DFT results

Compound & Symmetry & System & Theory & Remark & Largest ratio of power factor to scattering time at 300 K [×10¹⁰ W/(m K² s)] & Largest ratio of power factor to scattering time at 600 K [×10¹⁰ W/(m K² s)] & Largest ratio of power factor to scattering time at 900 K [×10¹⁰ W/(m K² s)] \\
\hline
NaAlF4 & Cmcm & holes & HSE06 + spin-orbit coupling & - & 20 & 33 & 41 \\
RhSnSbO6 & P42nm & holes & r2SCAN + spin-orbit coupling & The undoped crystal's own electrons and holes change the coefficient by 10 μV/K or more up to 10¹⁸ per cm³ at 900 K, and the second set's often at heavier doping and lower temperature too. Those values hang on the gap, and on giving electrons and holes the same relaxation time. r2SCAN usually makes a gap too narrow. HSE06 gives these bands a gap of 2.64 eV; The holes are so heavy that they may hop rather than move in bands, which the calculation assumes & 13 & 15 & 15 \\
hexagonal holmium trihydride & - & holes & HSE06 & - & 2.4 & 6.8 & 12 \\
Sr2Ta2O7 & Cmc21 & holes & r2SCAN + spin-orbit coupling & - & 13 & 27 & 36 \\